DFT results

VSi₂ (P6₂22, no. 180), oxygen interstitial (Oᵢ), another low-energy site, O with 2 Si and 2 V neighbors, 1.66 Å from the nearest ideal Si lattice position; RPBE on rescaled r2SCAN geometries (remark: not checked against measurements); relative energy (above r2SCAN's most stable site, which has O next to 2 Si and 2 V; without zero-point energy) 0.06 eV
Ti₂CN (I4₁/amd, no. 141), chlorine interstitial (Clᵢ), another low site, Cl takes a site of N and pushes that atom out, Cl next to 6 Ti and 7 C and 4 N, one N atom moved from its own site to a site of C, host C displaced off the lattice sites, 0.03 Å from the nearest ideal N site; RPBE on rescaled r2SCAN geometries (remark: not checked against measurements; the lowest interstitial has a host atom off its site, which may take a high barrier to reach; the small cell strains the interstitial, raising its energy); relative energy (above r2SCAN's most stable site, which has Cl next to 6 Ti and 8 N and 1 C, host C displaced off the lattice sites; without zero-point energy) 0.21 eV
Ta2N (P-31m), interstitial B, another low site, B takes a site of N and pushes that atom out, B next to 6 Ta and 1 N, host N displaced off the lattice sites, 0.13 Å from the nearest ideal N site; r2SCAN (remark: not checked against measurements; the lowest interstitial has a host atom off its site, which may take a high barrier to reach); relative energy (above r2SCAN's most stable site, which has B next to 6 Ta, host N displaced off the lattice sites; without zero-point energy) 0.07 eV
MoC (P6̄m2, no. 187), fluorine interstitial (Fᵢ), a further low-energy defect structure, host C dislodged to an off-lattice position by F taking its site, 6 Mo and 3 C around the F atom, which lies 0.43 Å from the closest ideal C site; RPBE on rescaled r2SCAN geometries (remark: not checked against measurements); relative energy (above r2SCAN's most stable site, which has F next to 3 Mo and 6 C; without zero-point energy) -0.07 eV
Ta (P42/mnm), interstitial H, another low site, H next to 4 Ta, 1.93 Å from the nearest ideal Ta site; r2SCAN+rVV10 on rescaled r2SCAN geometries (remark: not checked against measurements); relative energy (above r2SCAN's most stable site, which has H next to 4 Ta; without zero-point energy) 0.06 eV
Mo₃Si (Pm3̄n, no. 223), sulfur interstitial (Sᵢ), another low-energy site, S with 1 Si and 4 Mo neighbors, 1.33 Å from the nearest ideal Si lattice position; r2SCAN+rVV10 on rescaled r2SCAN geometries (remark: not checked against measurements); relative energy (above r2SCAN's most stable site, which has S next to 1 Si and 4 Mo, host Si displaced off the lattice sites; without zero-point energy) 0.05 eV
PtAl2 (Fm-3m), interstitial C, another low site, C takes a site of Pt and pushes that atom out, C next to 6 Al, host Pt displaced off the lattice sites, 0.60 Å from the nearest ideal Pt site; RPBE on rescaled r2SCAN geometries (remark: not checked against measurements; the lowest interstitial has a host atom off its site, which may take a high barrier to reach); relative energy (above r2SCAN's most stable site, which has C next to 5 Al, host Pt displaced off the lattice sites; without zero-point energy) 0.01 eV
NiSi (Pnma), interstitial P, another low site, P takes a site of Si and pushes that atom out, P next to 5 Ni and 2 Si, one Si atom moved from its own site to a site of Ni, host Ni displaced off the lattice sites, 0.29 Å from the nearest ideal Si site; r2SCAN+rVV10 on rescaled r2SCAN geometries (remark: not checked against measurements; the lowest interstitial has a host atom off its site, which may take a high barrier to reach); relative energy (above r2SCAN's most stable site, which has P next to 5 Ni and 2 Si, one Si atom moved from its own site to a site of Ni, host Ni displaced off the lattice sites; without zero-point energy) 0.15 eV
Ni₃Si (Pm3̄m, no. 221), phosphorus interstitial (Pᵢ), another low-energy configuration, P with 8 Ni and 2 Si neighbors and 1.01 Å from the closest Ni site of the perfect crystal, host Ni pushed off-site; r2SCAN (remark: not checked against measurements; the small cell strains the interstitial, raising its energy); relative energy (above r2SCAN's most stable site, which has P next to 6 Ni and 2 Si; without zero-point energy) 0.06 eV